Computed values

Sr3Zn2Al [Pnma] / r2SCAN meta-GGA / nearest neighbours (Zn–Al): 2.62 Å / nearest neighbours (Sr–Zn): 3.31 Å / nearest neighbours (Sr–Al): 3.32 Å
Sc₂CrGaC [P4/mmm, no. 123] / r2SCAN meta-GGA / mean Bader charge (Sc): 1.58 e / mean Bader charge (Cr): 0.57 e / mean Bader charge (Ga): -1.58 e / mean Bader charge (C): -2.14 e
Ag₆Au₂In [C2/c, no. 15] / r2SCAN meta-GGA / states at Fermi level with spin-orbit coupling: 0.25 per eV per atom
Ca₂NbN₃ [C2/c, no. 15] / r2SCAN meta-GGA / electron mass (at 10° from [10−1]): 0.34 m_e / electron mass (along b): 0.86 m_e / electron mass (at 23° from [101]): 0.87 m_e
Zr₂FeIr [Fm3̄m, no. 225] / r2SCAN meta-GGA / sizes of spin moments (with spin-orbit coupling, Zr): 0.27 μB / sizes of spin moments (with spin-orbit coupling, Fe): 1.99 μB / sizes of spin moments (with spin-orbit coupling, Ir): 0.18 μB / net spin moment (with spin-orbit coupling): 1.11 μB per formula unit
Sr₂BiHfO₆ [P2₁/c, no. 14] / HSE06 hybrid DFT / computed band gap: 0.00 eV
Cd₂(SO₄)(OH)₂ [C2/c, no. 15] / r2SCAN meta-GGA / hole mass (along b): 1.4 m_e / hole mass (at 8° from a): 1.8 m_e / hole mass (at 8° from the normal to the ab plane): 2.7 m_e
Sc₂NiPd [P4/mmm, no. 123] / r2SCAN meta-GGA / states at the Fermi level per eV per atom of its element (Sc 3d): 0.60 / states at the Fermi level per eV per atom of its element (Ni 3d): 0.45 / states at the Fermi level per eV per atom of its element (Pd 4d): 0.17
RaSrSi [Pnma, no. 62] / r2SCAN meta-GGA / formation energy: -0.40 eV/atom
Sr2Au15In2 [R-3m] / r2SCAN meta-GGA / mean Bader charge (Sr): 1.51 e / mean Bader charge (Au): -0.27 e / mean Bader charge (In): 0.54 e
RbTl2Np3O12 [R-3m] / HSE06 hybrid DFT / computed least direct gap: 2.32 eV / computed band gap with spin-orbit coupling: 2.00 eV / computed least direct gap with spin-orbit coupling: 2.00 eV
C₆H₁₃NO₄ [P2/c, no. 13] / r²SCAN+rVV10 / electron mass (along b): 1.6 m_e / electron mass (at 26° from the normal to the bc plane): 3.5 m_e / electron mass (at 6° from [10−1]): 6.5 m_e